DFT results

| crystal | symmetry | case | method | remark | resistivity ρ at 300 K [μΩ cm] | experiment |
|---|---|---|---|---|---|---|
| tetragonal SnGaPt4 | P4/mmm | - | DFT-PBEsol | - | 5.0 | - |
| Ti2MoSi | P42/mmc | - | DFT-r2SCAN | doubtful | 97.2 | - |
| tetragonal PtBaSi3 | I4mm | - | DFT-PBEsol | - | 23.6 | - |
| Ta3MoCo2 | Fmm2 | - | DFT-PBEsol | - | 53.4 | - |
| hexagonal SnTi4AgC2 | P-6m2 | - | DFT-r2SCAN | - | 39.3 | - |
| hexagonal Al5NiY3 | P-62m | - | DFT-PBEsol | - | 24.7 | - |
| Ti2Ru | P4/mmm | - | DFT-PBEsol | - | 39.1 | - |
| cubic InNi2Ta | Fm-3m | - | DFT-PBEsol | - | 45.2 | - |
| CoAl3 | Cmcm | - | DFT-PBEsol | - | 16.6 | - |
| B19 AuCd | - | with the lattice vectors of ZrAu | DFT-PBEsol | - | 8.1 | - |
| TiNbRh4Al2 | Pmm2 | on the lattice of TiNbCo4Al2 | DFT-PBEsol | - | 51.0 | - |
| tetragonal WZrGe2Si2 | P4mm | - | DFT-PBEsol | - | 24.2 | - |
| Al | - | [001], [110] shear strain component = +1.12% | DFT-PBEsol | - | 2.4 | unstrained Al (Fm-3m): resistivity = 2.82 μΩ cm (300 K) |
| AlB2-type ZrB2 | - | - | DFT-PBEsol | doubtful: two programs disagree under PBEsol | 4.8 | resistivity = 9.2 μΩ cm (AlB2 type, 293 K) |
| rhombohedral Lu2AsTe | R3m | - | DFT-PBEsol | - | 33.6 | - |
| Sc2AsSe | R-3m | on the lattice of Sc2AsS | DFT-PBEsol | - | 14.5 | - |
| tetragonal SnCa4P | P4/mmm | - | DFT-r2SCAN | - | 44.3 | - |
| WIr | P4/mmm | - | DFT-PBEsol | - | 7.2 | - |
| hexagonal AlAuV4C2 | P-6m2 | - | DFT-PBEsol | - | 20.1 | - |
| Ti3Ga | Pm-3n | - | DFT-r2SCAN | - | 85.3 | - |
| WIr2Ga | P4/mmm | on the lattice of TaIr2Ga | DFT-r2SCAN | - | 9.3 | - |
| rhombohedral Ge3C | R3m | uniaxial [11-20] strain of -1.5% | DFT-PBEsol | - | 55.1 | - |
| hexagonal Cd2Y | P6/mmm | - | DFT-PBEsol | - | 25.6 | - |
| hexagonal GaAuNb4C2 | P-6m2 | - | DFT-r2SCAN | - | 29.4 | - |